Computed values

Zr4CN3 (010) (No. 12), 4.8-Å-thick slab by r2SCAN meta-GGA → density of states within about 0.2 eV of the Fermi level 0.613 states/eV per atom
titanium(II) sulfide, film with its surfaces parallel to the (11-20) planes, ~11 Å thick, outermost S replaced by O by DFT (PBEsol) → density of states within about 0.2 eV of the Fermi level 0.532 states/eV per atom
SrCu2Sb2 (P4/nmm), (110) surface, 6.8 Å film by r2SCAN+SOC (remark: doubtful) → density of states within about 0.2 eV of the Fermi level 0.402 states/eV per atom
Mn2Fe3 (001) (No. 12), 8.8-Å-thick slab by DFT (PBEsol) → density of states within about 0.2 eV of the Fermi level 1.152 states/eV per atom, spin polarisation near the Fermi level 27.65 %, largest spin moment on one atom 3.299 μB
Si2CGe (No. 115) by optB88-vdW → density of states within about 0.2 eV of the Fermi level 0.085 states/eV per atom
CoZn (No. 187) by DFT (PBEsol) → density of states within about 0.2 eV of the Fermi level 1.141 states/eV per atom, mean Fermi velocity 2.574 10⁵ m/s, spin polarisation near the Fermi level -60.82 %, largest spin moment on one atom 1.298 μB
NbTiO4 (No. 65) by DFT (PBE) → density of states within about 0.2 eV of the Fermi level 0.573 states/eV per atom
WMo2, film with its surfaces parallel to the (010) planes, t_film ≈ 9 Å, surface ∥ parent {110}_cubic by DFT-LDA → density of states within about 0.2 eV of the Fermi level 0.940 states/eV per atom
titanium oxybromide (No. 59), two-dimensional structure, 1 ML by r2SCAN+rVV10 → density of states within about 0.2 eV of the Fermi level 0.501 states/eV per atom
hcp Y (P63/mmc), (10-11) surface, 13.6 Å film by WC → density of states within about 0.2 eV of the Fermi level 2.127 states/eV per atom
ordered W0.5Mo0.5 (100) (No. 65), 7.9-Å-thick slab by DFT-LDA → density of states within about 0.2 eV of the Fermi level 1.278 states/eV per atom
nickel thiophosphate (No. 12), two-dimensional structure, 1 ML by PBE+D3(BJ) (remark: not the ground state) → density of states within about 0.2 eV of the Fermi level 0.246 states/eV per atom, spin polarisation near the Fermi level -5.85 %, largest spin moment on one atom 1.210 μB
MnP-type vanadium monosulfide (100), 8.8-Å-thick slab by DFT (PBE) → density of states within about 0.2 eV of the Fermi level 0.824 states/eV per atom
NbWMo2 (010) (No. 35), 4.5-Å-thick slab by DFT (PBE) → density of states within about 0.2 eV of the Fermi level 0.984 states/eV per atom
Co2HfSi2 (I4/mmm), (100) surface, 5.5 Å film by DFT (PBE) → density of states within about 0.2 eV of the Fermi level 0.980 states/eV per atom
CdCuS2 (P3m1), (11-20) surface, 5.7 Å film by DFT (PBEsol) → density of states within about 0.2 eV of the Fermi level 0.825 states/eV per atom
NiCu6, (001) film, about 8 Å thick ({311} on the underlying cubic axes) by DFT-LDA → density of states within about 0.2 eV of the Fermi level 0.421 states/eV per atom
YCu, film with its surfaces parallel to the (110) planes, ~7 Å thick, outermost Y replaced by Sc by DFT (PBEsol) → density of states within about 0.2 eV of the Fermi level 1.075 states/eV per atom
fcc platinum (001), 5.9-Å-thick slab by r2SCAN+SOC → density of states within about 0.2 eV of the Fermi level 1.661 states/eV per atom
HfNbC2 (10-10) (No. 166), 3.7-Å-thick slab by DFT (PBE) → density of states within about 0.2 eV of the Fermi level 0.302 states/eV per atom
ZrTaS2Se2 (Pm), sheet, 1 layer by DFT-LDA (remark: doubtful) → density of states within about 0.2 eV of the Fermi level 0.421 states/eV per atom
MnNbO4 (No. 119) by DFT (PBE) → density of states within about 0.2 eV of the Fermi level 0.250 states/eV per atom, spin polarisation near the Fermi level 80.93 %, largest spin moment on one atom 3.299 μB
NiAs-type PtBi (P63/mmc), (11-20) surface, 6.5 Å film by DFT-LDA → density of states within about 0.2 eV of the Fermi level 0.546 states/eV per atom
molybdenum disilicide, film with its surfaces parallel to the (001) planes, thickness: approx. 8 Å by DFT (PBEsol) (remark: doubtful) → density of states within about 0.2 eV of the Fermi level 0.484 states/eV per atom
PtNiAl3 (No. 156) by DFT (PBEsol) → density of states within about 0.2 eV of the Fermi level 0.216 states/eV per atom
PtAgCuZn, (110) film, about 9 Å thick (on the ordered crystal's own axes), with Au for the outermost Ag by DFT (PBEsol) → density of states within about 0.2 eV of the Fermi level 0.382 states/eV per atom
HfNbN2 (001) (No. 59), 15.8-Å-thick slab by DFT (PBEsol) → density of states within about 0.2 eV of the Fermi level 0.344 states/eV per atom
BeTiB (11-20) (No. 187), 6.6-Å-thick slab by DFT-LDA → density of states within about 0.2 eV of the Fermi level 0.784 states/eV per atom
fcc palladium (111), 4.5-Å-thick slab by DFT-LDA → density of states within about 0.2 eV of the Fermi level 2.338 states/eV per atom
FeB4 (Pnnm) by WC → density of states within about 0.2 eV of the Fermi level 0.329 states/eV per atom
CoFe (Cmmm) by DFT (PBEsol) → density of states within about 0.2 eV of the Fermi level 0.884 states/eV per atom, spin polarisation near the Fermi level -62.42 %, largest spin moment on one atom 2.571 μB [experimental value: CoFe (ordered CsCl type, Pm-3m): ordered moment = 3.05 μB (for Fe, approximate)]
B2 LuAu (110) (No. 221), 15.0-Å-thick slab by DFT (PBE) → density of states within about 0.2 eV of the Fermi level 0.626 states/eV per atom